DFT results

HSEsol gives monoclinic K2ScSbTe3S (Pm, #6) (+2.4% strain applied along the [001] axis) a theoretical band gap E_g of 1.9 eV. DFT (LDA) predicts that GaAl5P6 (C222) has a theoretical band gap E_g of 1.4 eV.